With RPBE//rev-vdW-DF2, we obtain for the reaction Al(CH3CH(CH2)CH3)3Cl* + Ti(N(CH3)2)2Cl* → Ti(CH3CH(CH2)CH3)(N(CH3)2)2Cl* + Al(CH3CH(CH2)CH3)2Cl* on Al-terminated γ-TiAl(110) (remark: may include the slab's own magnetism; a lower minimum lies just before the saddle) an activation energy relative to the separately adsorbed reactants of 2.00 eV.

With optB88-vdW//rev-vdW-DF2, we obtain for the CHCHCHCH* + O* → CHCHCHC* + OH* step on the (110) surface of Mo (remark: the same calculation in rev-vdW-DF2 missed its lab check) an activation energy relative to the separately adsorbed reactants of 1.30 eV.